Simulation summary

Q: What does r²SCAN on HSE06 geometries give for N on O's site next to Zn on In's site in bixbyite In2O3 (Ia-3) (charge -1, spin 1/2, on the In site with 6 O at a mean 2.19 Å, about C1 symmetry, nucleus: In with 5 O at 2.15 to 2.28 Å and 1 N at 2.16 Å, 2.16 Å from the atom with the most spin) (remark: the isotropic part lacks core polarization)?
A: The isotropic hyperfine coupling constant a_iso for ¹¹⁵In is -193 MHz and the axial hyperfine parameter b for indium-115 (with A∥ = a + 2b) is -4.20 MHz.

Task: estimate the PBEsol on HSE06 geometries result for a pair made of a Cd-on-In substitution and a C-on-P substitution in InP (charge -1, spin 1/2, about C3v symmetry, nucleus: In with 4 P at 2.56 to 2.57 Å, 6.24 Å from the atom with the most spin, mean of 3 alike) (remark: rough, as it's sensitive to the k-mesh; the isotropic part lacks core polarization).
Answer: isotropic hyperfine coupling constant a_iso for ¹¹⁵In 2.08 MHz and axial hyperfine parameter b for indium-115 (with A∥ = a + 2b) 2.69 MHz